First-principles data

formula, symmetry, system, theory, remark, result
"the aqueous conversion of [Bi(C4H4O6)(H2O)5]⁺ (distorted pentagonal bipyramidal, singlet, ligand bound by 1 alcohol O and 1 carboxyl O, protonated at alcohol O and carboxyl O) to [Bi(C4H4O6)(H2O)2]⁺ (square pyramidal, singlet, ligand bound by 1 alcohol O, 1 alcohol OH and 1 carboxyl O, protonated at carboxyl O and coordinated alcohol O)", -, "balanced by liquid water; ligand, in any protonation state: L-tartrate", PBE0-D3(BJ)/SMD//B3LYP-D4 with no outer waters, not checked against measurements, Gibbs energy change under standard-state conditions at 25 °C 3.6 kJ/mol
hydrogen interstitial (H_i) in amorphous Ga-Zn oxide with Ga:Zn = 1:5, -, model 6 (150 atoms/cell), r2SCAN + transition-state theory, "a learned potential made the glass; the activation energy is too high, to judge by measurements", base-10 logarithm of the defect diffusivity in cm²/s at 100 °C in the +1 charge state -19.3; base-10 logarithm of the defect diffusivity in cm²/s at 200 °C in the +1 charge state -15.6; base-10 logarithm of the defect diffusivity in cm²/s at 300 °C in the +1 charge state -13.2; base-10 logarithm of the defect diffusivity in cm²/s at 400 °C in the +1 charge state -11.4
Rh, "Fm-3m, #225", "exchange of a solute Co atom with a neighboring Rh vacancy, jump vector (0, 0.5, 0.5) in fractional coordinates, jump length 2.69 Å", r2SCAN + a wind-force scattering model, "this method missed its lab check; rough, as its electronic state may switch along the path; two electronic states nearly tie, and the other would give another value; its sign is often wrong in transition metals", electron-wind coefficient K = Z*_wind ρ for current along the jump (negative for a push along the electron flow) 64 micro-ohm cm
"wurtzite AlN alloyed with Ga and Y at 12.5% and 12.5% of the cation sites, respectively", -, "fully relaxed Al36Ga6Y6N48 supercell, one special quasi-random structure", r2SCAN+rVV10, -, N effective coordination number 3.7; average bond distance of N to its bonded neighbors 1.923 Å